Compound, Space group, Case, Method, Result
Na2MnI5Br, "I4mm, no. 107", -, PET-OMat-S (machine-learned potential), lowest ω_opt(Γ) (< 0 if imaginary) -27.11 1/cm
Hg2Cd2Se3Te, "P-4m2, no. 115", -, PET-OMat-S (machine-learned potential), lowest ω_opt(Γ) (< 0 if imaginary) 18.39 1/cm
WMoCoAl, F-43m, -, HSE06, lowest ω_opt(Γ) (< 0 if imaginary) 169.5 1/cm
MgGa2GeN4, "I-42m, no. 121", [001] axis strained uniaxially by -0.5%, PBEsol, lowest ω_opt(Γ) (< 0 if imaginary) 201.9 1/cm
K2YO6I, "Fm-3m, no. 225", ε_biax = +2% in the (001) plane, r²SCAN, lowest ω_opt(Γ) (< 0 if imaginary) 106.5 1/cm
ZrMnCoGe, "F-43m, no. 216", ε_biax = -1.5% in the (001) plane, PBEsol, lowest ω_opt(Γ) (< 0 if imaginary) 193.8 1/cm
BAl4Sb5, "I-4, no. 82", -, MACE-MPA-0 (machine-learned potential), lowest ω_opt(Γ) (< 0 if imaginary) 77.38 1/cm
MgHfN2, "I41/amd, no. 141", -, r²SCAN, lowest ω_opt(Γ) (< 0 if imaginary) 133.3 1/cm
Ag2AuCu, P4/mmm, -, PBEsol, lowest ω_opt(Γ) (< 0 if imaginary) 72.48 1/cm; phonon-limited basal-plane resistivity at room temperature 2.515 μΩ-cm; phonon-limited resistivity along the c axis at room temperature 2.773 μΩ-cm; EPC constant λ 0.161; mean free path of electrons at room temperature 34.84 nm
InAl7N5AsP2, "Pm, no. 6", [010] axis strained uniaxially by -2%, r²SCAN, lowest ω_opt(Γ) (< 0 if imaginary) 79.80 1/cm
La2Ir2Ni, "Immm, no. 71", ε_biax = +4.5% in the (001) plane, HSE06, lowest ω_opt(Γ) (< 0 if imaginary) 53.70 1/cm
SrMgPtGe2, "I-4m2, no. 119", ε_biax = +1.5% in the (001) plane, r²SCAN, lowest ω_opt(Γ) (< 0 if imaginary) 64.00 1/cm